Within r2SCAN + spin-orbit coupling, RbAg₂PSe₃S (Cm, monoclinic) is found to have a valence-band spin splitting of 0.00 meV, a VB spin-splitting coefficient α of 0.12 eV Å, a spin-orbit-induced spin splitting in the conduction band of 0.00 meV and a spin-splitting coefficient α for conduction electrons of 0.11 eV Å. Within r2SCAN, NiPtCu (P4/nmm, tetragonal) (remark: metallic, and in good metals electrons carry most of the heat) is found to have a Pugh's ductility index (B/G) of 2.81, a P-wave velocity V_P of 4.71 km s⁻¹, a shear wave velocity of 2.31 km s⁻¹, an average sound speed v_avg of 2.60 km s⁻¹, a Debye temperature of 333 K and a minimal lattice thermal conductivity (k_min) of 0.96 W/m·K.